{"formula": "Sn_5 cluster on α-cristobalite SiO2(101) (2.4 OSiMe3/nm², 2.4 OH/nm²)", "case": "most stable configuration found, no reaction with the surface", "xc": "r2SCAN+rVV10", "remark": "this method missed its lab check; may include a change of the surface itself; includes a change of depth between the clusters", "energy to split into adsorbed clusters of 3 and 2 atoms [eV]": 3.81}